Computed values

OH-terminated α-cristobalite SiO₂(101) bearing 4.9 single Si–OH groups per square nanometer, Si atom (in SiH3; bonded to 3 H, and to O of the surface) of the adsorbed product of the step O-H* + Si2H6 → O-SiH3* + SiH4, coverage 0.61 per nm²
functional: PBEsol ΔSCF on r2SCAN+rVV10 geometries
remark: its lab check passed, but had no case like this; the product may have lower forms
BE(Si 2p3/2) relative to E_vac of the surface prior to adsorption (single-line experimental calibration): 107.30 eV
binding energy offset of the silicon 2p3/2 photoemission peak from the substrate's own peak: -1.10 eV

Si(100)-p(2×2) (clean, buckled dimers), surface Si atom (bonded to 3 Si, and to Ru of the adsorbate; 0.2 Å below the adsorbate-free surface's top heavy atom) beside intact adsorbed RuCp2, coverage 0.85 per nm²
functional: PBEsol ΔSCF on r2SCAN+rVV10 geometries
remark: its lab check passed, but had no case like this; partly dissociated, with a bond stretched by over 18%
BE(Si 2p3/2) relative to E_vac of the surface prior to adsorption (single-line experimental calibration): 104.25 eV
binding energy offset of the silicon 2p3/2 photoemission peak from the substrate's own peak: -0.09 eV